| Formula | Space group | Functional | Cell volume per atom [Å^3/atom] |
|---|---|---|---|
| orthorhombic Y8Si | Cmcm | r2SCAN | 31.5 |
| monoclinic BiNi3O6 | Pc | r²SCAN+U+rVV10 | 10.2 |
| CaPtOF2 | Pmm2 | r2SCAN | 13.4 |
| orthorhombic NaRaP | Pnma | r2SCAN | 30.1 |
| tetragonal Mg2NbN3 | P42/mmc | r2SCAN | 16.1 |
| tetragonal AgZn2AlO4 | I-42m | r2SCAN | 12.1 |
| orthorhombic SrCrF5 | P212121 | r²SCAN+U | 13.2 |
| rhombohedral Ge2SiS6 | R-3m | r²SCAN+rVV10 | 19.4 |
| monoclinic RhSiSb | C2/m | r²SCAN+rVV10 | 19.3 |
| La2MgIn | F-43m | r2SCAN | 31.2 |
| trigonal Zn2Ga2Al2As4SeS | P3m1 | HSE06 | 22.6 |
| tetragonal Co5Pd3 | P4/nmm | r2SCAN | 12.6 |